Simulation summary

cleavage of SiH4* into SiH3* and H* on NiSi(111) with Ni/Si termination and 1.9 preadsorbed EtCp per nm², 1.54 nm² surface supercell
functional: harmonic transition-state theory on r2SCAN+rVV10//rev-vdW-DF2
remark: the same calculation in rev-vdW-DF2 missed its lab check on clean surfaces' barriers; the saddle has no imaginary mode on a rigid slab
log10 of the backward rate constant in s⁻¹ (300 °C, per site at unit coverages): -0.1
log10 of the reaction probability per collision from the gas (300 °C, if the layer doesn't block it): -1.0

gaseous SbCl2(NHMe), name: dichloro(methylamido)antimony
functional: binary-encounter-Bethe (BEB) theory on G0W0 levels//ωB97X-D3(BJ)
remark: this method missed its lab check
peak total electron-impact ionization cross section: 17.0 Å²